Calculated properties

bare W(110), O atom (bonded to C, and to W of the surface; one of 2 alike) of intact adsorbed tricarbonyl(1,3-cyclohexadiene)ruthenium, coverage 0.88 per nm² by r2SCAN ΔSCF on r2SCAN+rVV10 geometries (remark: its lab check passed, but had no case like this; partly dissociated, with a bond stretched by over 18%) => O 1s core-level binding energy relative to EF (calibrated against one experimental peak) 530.73 eV
(-111)-oriented monoclinic ZrO2 after surface hydroxylation (4.5 × 10¹⁴ OH/cm² in bridging sites), surface O atom (bonded to 3 Zr, and to Si of the adsorbate; 1.1 Å below the adsorbate-free surface's top heavy atom) beside intact adsorbed SiH2(NEt2)2, coverage 0.75 per nm² by r2SCAN ΔSCF on r2SCAN+rVV10 geometries (remark: its lab check passed, but had no case like this; a bond of the surface opens) => O 1s binding energy (referenced to the vacuum level of the adsorbate-free surface, calibrated to one measured line) 535.26 eV, O 1s CLS relative to the substrate component 0.60 eV, initial-state contribution to the O 1s core-level shift relative to the substrate peak 0.28 eV, relaxation contribution to the O 1s chemical shift with respect to the substrate peak 0.32 eV
AlN (10-10) face with all top aluminum sites singly occupied by OH and all top nitrogen sites singly occupied by hydrogen, surface O atom (bonded to H and Al, and to In of the adsorbate; donating an H bond to O; level with the adsorbate-free surface's top heavy atom) beside the adsorbed product of the step O-H* + InMe3 → O-InMe2* + CH4, coverage 1.08 per nm² by r2SCAN ΔSCF on r2SCAN+rVV10 geometries (remark: its lab check passed, but had no case like this; the surface is metastable, as it has a lower form; the product may have lower forms) => O 1s binding energy (referenced to the vacuum level of the adsorbate-free surface, calibrated to one measured line) 536.98 eV
O-terminated TiN(111) (1 ML of O on the sites of the next N layer, with H on one third of the O atoms), surface O atom (bonded to 3 Ti, and to In of the adsorbate; level with the adsorbate-free surface's top heavy atom; one of 2 alike) beside the adsorbed product of the step O-H* + InMe3 → O-InMe2* + CH4, coverage 1.08 per nm² by PBEsol ΔSCF on r2SCAN+rVV10 geometries (remark: its lab check passed, but had no case like this; an idealized termination; the product may have lower forms) => O 1s core-level binding energy relative to EF (calibrated against one experimental peak) 530.64 eV
α-Al2O3(0001) after hydroxylation, with 5.1 OH/nm² in terminal and 5.1 OH/nm² in bridging positions, surface O atom (bonded to 3 Al; accepting an H bond from O; 2.4 Å below the adsorbate-free surface's top heavy atom) beside intact adsorbed pyridine, coverage 0.73 per nm² by r2SCAN ΔSCF on r2SCAN+rVV10 geometries (remark: a bond of the surface opens) => O 1s binding energy (referenced to the vacuum level of the adsorbate-free surface, calibrated to one measured line) 536.46 eV, O 1s CLS relative to the substrate component -0.06 eV, initial-state contribution to the O 1s core-level shift relative to the substrate peak -0.23 eV, relaxation contribution to the O 1s chemical shift with respect to the substrate peak 0.17 eV
amorphous SiO2 with 4.1 Si-CH3 per nm², surface O atom (bonded to 2 Si, and to Hf of the adsorbate; 1.5 Å below the adsorbate-free surface's top heavy atom) beside intact adsorbed Hf(OEt)4, coverage 0.34 per nm² by PBEsol ΔSCF on r2SCAN+rVV10 geometries (remark: its lab check passed, but had no case like this; one small patch, and a learned potential made the glass) => O 1s binding energy (referenced to the vacuum level of the adsorbate-free surface, calibrated to one measured line) 537.31 eV, O 1s CLS relative to the substrate component 0.01 eV
a-Ta2O5 (4.7 OH/nm²), surface O atom (bonded to H and Ta, and to Zr of the adsorbate; donating an H bond to O; 1.2 Å below the adsorbate-free surface's top heavy atom) beside the adsorbed product of the step O-H* + Zr(NEtMe)4 → O-Zr(NEtMe)3* + HNEtMe, coverage 0.79 per nm² by HSE06 ΔSCF on r2SCAN+rVV10 geometries (remark: its lab check passed, but had no case like this; one small patch, and a learned potential made the glass; the surface is metastable, as it has a lower form; the product may have lower forms) => O 1s binding energy (referenced to the vacuum level of the adsorbate-free surface, calibrated to one measured line) 536.29 eV, O 1s CLS relative to the substrate component 0.98 eV
uncovered (111) face of iridium, O atom (in Cl2MoO; bonded to Mo, and to Ir of the surface) of the adsorbed product of the step MoO2Cl2 → MoOCl2* + O*, coverage 0.98 per nm² by r2SCAN ΔSCF on r2SCAN+rVV10 geometries (remark: its lab check passed, but had no case like this; the product may have lower forms) => O 1s core-level binding energy relative to EF (calibrated against one experimental peak) 530.31 eV
hydroxylated wurtzite ZnO(0001) surface with 5.6 OH per nm² in bridge sites, O atom (in C5H13InNO; bonded to H and In, and to Zn of the surface; accepting an H bond from O) of the adsorbed product of the step O-InMe(dmp)* + H2O → O-In(OH)(dmp)* + CH4 (earlier: InMe2(dmp) binds at O-H and loses Me as CH4; dmp = 3-dimethylaminopropyl), coverage 0.92 per nm² by HSE06 ΔSCF on r2SCAN+rVV10 geometries (remark: its lab check passed, but had no case like this; the slab has an unscreened polarization field; the slab's own field lowers the top's lines by roughly 0.2 eV against the substrate's; the product may have lower forms) => O 1s binding energy (referenced to the vacuum level of the adsorbate-free surface, calibrated to one measured line) 533.97 eV, O 1s CLS relative to the substrate component 0.86 eV
bare, unpassivated (-111) surface of the monoclinic polymorph of HfO2, surface O atom (bonded to 2 Hf, and to Ga of the adsorbate; level with the adsorbate-free surface's top heavy atom) beside the adsorbed product of the step GaEt3 → GaEt2* + Et*, coverage 0.76 per nm² by r2SCAN ΔSCF on r2SCAN+rVV10 geometries (remark: its lab check passed, but had no case like this; the product may have lower forms) => O 1s binding energy (referenced to the vacuum level of the adsorbate-free surface, calibrated to one measured line) 534.85 eV, O 1s CLS relative to the substrate component -0.64 eV, initial-state contribution to the O 1s core-level shift relative to the substrate peak -0.78 eV, relaxation contribution to the O 1s chemical shift with respect to the substrate peak 0.14 eV
clean diamond C(100)(2×1), symmetric-dimer reconstruction, O atom (in C5H7O2; bonded to 2 C) of reacted acetylacetone (enol) (split into C5H7O2 (on C) and H (on C)), coverage 0.99 per nm² by r2SCAN ΔSCF on r2SCAN+rVV10 geometries (remark: other products may be lower) => O 1s binding energy (referenced to the vacuum level of the adsorbate-free surface, calibrated to one measured line) 537.39 eV
a-InGaZnO4 (6.9 OH/nm²), surface O atom (bonded to Ga and Zn, and to Ta of the adsorbate; 0.9 Å below the adsorbate-free surface's top heavy atom) beside the adsorbed product of the step O-Ta(NtBu)(NEt2)2* + H2O → O-Ta(NtBu)(NEt2)(OH)* + HNEt2 (earlier: Ta(NtBu)(NEt2)3 binds at O-H and loses NEt2 as HNEt2), coverage 0.86 per nm² by r2SCAN ΔSCF on r2SCAN+rVV10 geometries (remark: its lab check passed, but had no case like this; one small patch, and a learned potential made the glass; the surface is metastable, as it has a lower form; the product may have lower forms) => O 1s binding energy (referenced to the vacuum level of the adsorbate-free surface, calibrated to one measured line) 534.73 eV, O 1s CLS relative to the substrate component 0.18 eV, initial-state contribution to the O 1s core-level shift relative to the substrate peak -0.23 eV, relaxation contribution to the O 1s chemical shift with respect to the substrate peak 0.41 eV